Simulation summary

| crystal | space group | case | method | remark | result |
|---|---|---|---|---|---|
| two-layer HfS2 with antiparallel alignment and atomic planes ordered AbC AcB from bottom to top | - | out-of-plane pressure of 2 GPa, stacking labeled bottom to top, anions in uppercase | rev-vdW-DF2 with spin-orbit coupling | not checked against measurements | atom-averaged electrostatic potential of the upper layer minus that of the lower layer 37.8 mV |
| L10 PtCd | - | structure optimized with r2SCAN | PBEsol + Boltzmann transport with a constant relaxation time | the same calculation in r2SCAN missed its lab check on Hall coefficients for a constant mean free path; the mean Hall coefficient's sign depends on the scattering that is assumed | ordinary Hall coefficient for B ∥ a and ωcτ ≪ 1 at 295 K (RH < 0 for electrons) -0.383 ×10⁻¹⁰ m³/C; ordinary Hall coefficient R0 in the low-field limit (T = 295 K, H ∥ c, negative for electrons) 1.35 ×10⁻¹⁰ m³/C; 295 K ordinary Hall coeff. (low field, avg. over directions, − for electrons, + for holes) 0.195 ×10⁻¹⁰ m³/C |
| Si4O5N2/Si(001) | - | added S atom (bonded to 2 Si at 2.12 Å with an angle of 102°; 4.8 Å into the amorphous Si4O5N2 from the interface) at an N dangling bond (backed by two Si) with S in place of the N (charge 0; 4.8 Å into the amorphous Si4O5N2 from the interface) in a stack | hybrid DFT (HSE06) | one small model of the interface | q_IAO(S) in the ground state -0.44 e |
| C | Fd-3m, no. 227 | defect pair of a monovacancy and a substitutional arsenic atom, charge +1, spin 1, about D3d symmetry, nucleus: C with 3 C at 1.51 to 1.54 Å and 1 As at 2.02 Å, with the most spin, mean of 6 alike | DD-PBE0 on HSE06 geometries | - | A_iso(¹³C) 27.0 MHz; dipolar ¹³C hyperfine coupling constant T (A∥ = a_iso + 2T) 11.1 MHz; spin-up minus spin-down electron count in the atom's Voronoi cell 0.189 electrons |
| the transition state in the aqueous cleavage of the Si-O bond of Si(CH3)3-OSiH3 (a cluster model of a low-k organosilicate) by acid hydrolysis with H3O⁺ | - | 3 further explicit waters, etchant at 1 mol/L, direct path with no adduct; at this point: Si-O forms, Si-O breaks and 2 H transfers | ωB97M-V/SMD//B3LYP-D4 | - | Wiberg bond index of the Si–O bond to the leaving group 0.46; intrinsic atomic orbital (IAO) charge on the Si center 1.52 e; IAO-derived partial atomic charge on the O being displaced -0.84 e; Si-O Wiberg bond order (forming bond) 0.14 |
| Ag | Fm-3m, no. 225 | fluorine interstitial, lowest-energy site, F coordinated by 6 Ag, relative to gas-phase F2 | r2SCAN+rVV10 on rescaled r2SCAN geometries | not checked against measurements | E_sol (no ZPE) -1.26 eV; ZPE-corrected solution energy (ZPE from r2SCAN) -1.24 eV |
| Si,C-codoped wurtzite Al0.67Sc0.33N with 4.17% of the cation sites occupied by Si and 4.17% of the anion sites by C | - | zero stress, one Al30Sc16Si2C2N46 special quasirandom structure (SQS) | r2SCAN+rVV10 | this method missed its lab check | ordinary component of the high-frequency dielectric tensor, E ⊥ c 5.11; optical dielectric constant along the c-axis 5.40 |
| a shorted capacitor of tetragonal (P4mm) PbTiO3 (001) between Pt(001) electrodes | - | 17 cation planes thick, ending in TiO2, fcc Pt strained to fit the film, abrupt single-domain model, with Sn in place of all the outermost cations at its top interface, polarized toward the top interface | LDA on r2SCAN+rVV10 geometries | not checked against measurements; carriers spilled into the film in r2SCAN+rVV10, so barriers and fields reflect a pinned band edge, not the interface | out-of-plane electric field Ez inside the film (negative if antiparallel to P) 3.2 MV/cm |
| bare RuAl(110) surface | - | Al atom (bonded to C and 2 Cl, and to 2 Ru and Al of the surface) of intact adsorbed AlMeCl2, adsorbed at a surface density of 1.00 × 10¹⁴ per cm² | r2SCAN ΔSCF on r2SCAN+rVV10 geometries | its lab check passed, but had no case like this; its calibration, in a metal, may not carry over; at best metastable, as a reacted form is lower | EB(Al 2p3/2) (EF = 0, calibrated to one experimental line) 73.22 eV |
| amorphous In-Ga-Zn oxide (In:Ga:Zn = 1:3:6) | - | O atom (bonded to 1 Ga and 3 Zn; 3.79 Å from the defect) at interstitial H (charge -1; as a hydroxyl; nearest metals Zn at 2.4 Å, Zn at 2.5 Å, Ga at 2.8 Å, Ga at 2.9 Å and Zn at 2.9 Å) | LAK on r2SCAN geometries | such values missed their lab check; a learned potential made the glass; it may ionize in a larger cell; metals trap two of the electrons, and in HSE06 such forms are almost never as stable as charge +1 | ¹⁷O quadrupole coupling constant (C_Q) -2.03 MHz |
| intralayer B interstitial in free-standing monolayer 2H-WSe2 | - | - | r2SCAN+rVV10 | the same atoms are lower as another defect; not checked against measurements | formation energy of the neutral defect relative to α-B 3.02 eV |
| interstitial H in amorphous In-Ga-Zn oxide (In:Ga:Zn = 2:1:2) | - | mean over sites | HSE06 + transition-state theory with r2SCAN prefactors | a learned potential made the glass; not checked against measurements | log10 proton hopping rate [s⁻¹], lowest-Ea jump to a neighboring O, charge +1, 100 °C 4.0; log10 proton hopping rate [s⁻¹], lowest-Ea jump to a neighboring O, charge +1, 250 °C 6.7; log10 proton hopping rate [s⁻¹], lowest-Ea jump to a neighboring O, charge +1, 400 °C 8.0 |
| gaseous HNEtMe | - | name: ethylmethylamine | ωB97M-V without VV10//ωB97X-D3(BJ) | - | molecular dipole moment 0.95 D; isotropic static electronic polarizability 7.63 Å^3 |
| amorphous indium gallium zinc oxide with an atomic ratio of In:Ga:Zn = 2:1:1 | - | In atom (neighbours O at 2.04, 2.11, 2.13 and 2.13 Å; H at 1.86 Å; nearest metal In at 3.27 Å; 1.86 Å from the defect) at interstitial H (charge 0; as H on metal; nearest metals In at 1.9 Å, Ga at 2.5 Å, In at 3.0 Å, Zn at 3.2 Å and In at 3.3 Å) | HSE06 on r2SCAN geometries | a learned potential made the glass; the structure isn't a minimum in HSE06; this method's Ga and In couplings were 30 to 70% too small in two measured radicals; the isotropic part lacks core polarization; this form is never the stable one in HSE06 | Fermi contact term for ¹¹⁵In -710 MHz; smallest-magnitude principal value of the ¹¹⁵In hyperfine tensor -635 MHz; ¹¹⁵In hyperfine interaction along the principal axis of second-strongest coupling -742 MHz; A_max(¹¹⁵In) (hyperfine principal value of largest magnitude) -753 MHz |
| the reaction CH3CH2CH2* → CH3CH2CH* + H* on Si-terminated PtSi(011) (axes b < a < c) | - | - | harmonic transition-state theory on optB88-vdW//rev-vdW-DF2 | the same calculation in rev-vdW-DF2 missed its lab check on barriers; the barrier may be too low, as DFT didn't follow the whole path | log10 of the rate constant of the forward reaction in s⁻¹ at 200 °C -5.1; log10 of the rate constant of the forward reaction in s⁻¹ at 300 °C -2.0; log10 of the rate constant of the forward reaction in s⁻¹ at 400 °C 0.2; log10 of the reverse rate coefficient in s⁻¹ per surface site at 300 °C, for unit coverages of the reacting species 4.4 |
| gaseous HCN⁺ | - | doublet, cation of: hydrogen cyanide | ωB97X-D3(BJ) | - | stockholder (Hirshfeld) charge on the CH group 0.75 e; Hirshfeld charge of the nitrogen atom 0.25 e; spin population (Hirshfeld) of the CH moiety 0.41; spin population (Hirshfeld) of the nitrogen atom 0.59 |
| Ru(0001), with a quarter layer of O in hcp hollows (2×2) | - | C atom (bonded to 3 H and C; C-C 1.53 Å) of intact adsorbed SiMe3(NEt2), coverage 0.99 per nm² | r2SCAN on r2SCAN+rVV10 geometries | - | ground-state Bader charge of C -0.02 e; C Bader charge (core-hole state, incl. hole charge) -1.11 e; core-hole-induced increase in the adsorbate's Bader electron count (overestimates CT) 0.36 |
| interface between fcc Ir(111) and WSi2(110) (space group C11b) | - | lowest layer listed first, 3 and 1 surface cells matched, strain within 2.3%, close-packed rows parallel | DFT (r2SCAN) | an idealized interface | Bader charge per area on the lower Ir (positive = electron loss) -7.3 e/nm²; areal net Bader charge of the upper WSi2 7.3 e/nm² |
| gas-phase reaction Nb(OiPr)5 → Nb(OH)(OiPr)4 + propene | - | - | ωB97M(2)//PBE0-D3(BJ) | not checked against measurements | enthalpy of reaction at 298 K 70.5 kJ/mol |
| formation of cyclo[CCCH2CHCCCHCH2]* and H* from cyclo[CCCH2CH2CCCH2CH]* on the Ir(211) facet | - | - | rev-vdW-DF2 | this method missed its lab check | forward activation barrier from the adsorbed reactant 0.77 eV |
| gas-phase dissociative ionization e⁻ + tBuI → tBu + I⁺ + 2 e⁻ | - | parent molecule: tert-butyl iodide | ωB97M-V//ωB97X-D3(BJ) | - | thermodynamic energy threshold E_thr at 0 K 12.54 eV |
| HfZrO4 | Pc, no. 7 | copper replacing hafnium, polar orthorhombic phase, Hf and Zr in alternate (001) planes, charge +1, spin 2, about C1 symmetry, nucleus: Cu with 6 O at 1.94 to 2.22 Å, part of the defect and with the most spin | PBEsol on HSE06 geometries | transition-metal guests' couplings missed their lab check; this charge is never the stable one; a lower, rearranged state exists; not a gapped ground state in this method; the orbital term is left out, and may be large | b(⁶³Cu) in A∥ = a + 2b 7.78 MHz |
| the aqueous cleavage of the Si-N bond of Si(OH)3-NHSiH3 (a cluster model of silicon nitride) by H3PO4 | - | 3 further explicit waters, etchant at 1 mol/L, associative path | r2SCAN-D4/SMD//B3LYP-D4 | this method missed its lab check; ωB97M-V's Si-N barriers are far below those from measured etch rates | Gibbs free energy barrier at 25 °C (largest rise from the reactants or any preceding minimum) 34.1 kJ/mol; log10 of the Eyring rate constant per bond (s⁻¹) at 25 °C and 1 M etchant 6.8 |
| GaN | P63mc | wurtzite structure, in biaxial tension in (10-10), equal strains in the plane, free along its normal | DFT-PBEsol | past the first instability in r2SCAN | average biaxial true stress at 14% equibiaxial strain 31.7 GPa; average biaxial true stress at 16% equibiaxial strain 32.1 GPa; average biaxial true stress at 18% equibiaxial strain 31.9 GPa; average biaxial true stress at 20% equibiaxial strain 30.6 GPa |